Sc3Ru4Zn5 (P-3m1)
functional: DFT-r2SCAN
remark: the magnetic order is undecided
magnetic moment: 0.04 μB/atom

ScIn3O3 (P-31m, trigonal)
functional: DFT-r2SCAN
magnetic moment: 0.00 μB/atom

NbCuAu3As3 (C2/m)
functional: r²SCAN+rVV10
magnetic moment: 0.00 μB/atom

LaNiO2 (C2/m)
functional: r²SCAN+U
magnetic moment: 0.00 μB/atom

Sr2IrSiSe6 (Cmmm, orthorhombic)
functional: DFT-r2SCAN
magnetic moment: 0.00 μB/atom

In2CrTe6 (C2/c, monoclinic)
functional: r²SCAN+rVV10
magnetic moment: 0.00 μB/atom

RuO3 (Cmc21)
functional: r²SCAN+rVV10
magnetic moment: 0.00 μB/atom

W2Re3C (P-6m2, hexagonal)
functional: DFT-r2SCAN
magnetic moment: 0.00 μB/atom

Mn3Co3Si2 (Pn-3m)
functional: DFT-r2SCAN
magnetic moment: 1.00 μB/atom

ZrMoGa3 (P6_222, hexagonal)
functional: DFT-r2SCAN
magnetic moment: 0.00 μB/atom

OsSb2O7 (Cc, monoclinic)
functional: r²SCAN+rVV10
magnetic moment: 0.00 μB/atom

Sr2MgIn2N4 (P4/mmm, tetragonal)
functional: DFT-r2SCAN
magnetic moment: 0.00 μB/atom